[DFT-PBEsol] Sn2Fe [Fmmm], substitutional manganese impurity at the tin site (Mn_Sn) (site 2 of 2), on 1 of 24 sublattice sites: mean density of states in a window of roughly ±0.4 eV centred on EF = 0.574 states/eV per atom, spin polarisation of the electronic states near the Fermi level = 1.17 %, net μ_spin per cell = 4.296 μB, maximum site-projected spin moment = 3.813 μB
[DFT-HSE06] K2TlPO4 [Imm2]: atomic volume = 17.7 Å³ per atom